DFT results

Compound	Symmetry	System	Method	Remark	Formation energy [eV per atom]
Cd4MnPd5	P4/mmm	-	r2SCAN	not the ground state	-0.47
Y<sub>2</sub>Au<sub>5</sub>P<sub>2</sub>	P4/mmm, tetragonal	-	TM	doubtful: it includes the strain energy of another functional's geometry	-0.47
PbSnCdSe<sub>3</sub>	I4mm, tetragonal	-	HSE06	-	-0.52
Pb<sub>2</sub>NiF<sub>6</sub>	P-3m1, trigonal	-	WC	doubtful: it includes the strain energy of another functional's geometry	-2.03
BaLuO<sub>6</sub>I	P312, trigonal	-	WC	-	-1.90
GaSb<sub>2</sub>Se	C2/m, monoclinic	initial space group P-1	r2SCAN	doubtful: it relaxed to a cell whose proportions differ from the given one's by over 8%	-0.26
SrPtAu<sub>4</sub>	P-6m2, hexagonal	-	SevenNet-l3i5 (machine-learned potential)	-	-0.44
RuSn<sub>4</sub>	P3<sub>1</sub>21, trigonal	-	r2SCAN	-	-0.07
Zr<sub>4</sub>SnC<sub>2</sub>Sb	P-6m2, hexagonal	-	AM05	doubtful: it includes the strain energy of another functional's geometry	-0.88
Co<sub>6</sub>InSb	P4/mmm, tetragonal	-	PBEsol	-	0.16
Sc<sub>5</sub>Ag<sub>4</sub>Zn	P4/mmm, tetragonal	-	r²SCAN+SOC	doubtful: it includes the strain energy of another functional's geometry	-0.31
Li<sub>2</sub>CdSiS<sub>2</sub>Se<sub>2</sub>	Pm, monoclinic	-	PBEsol	-	-0.88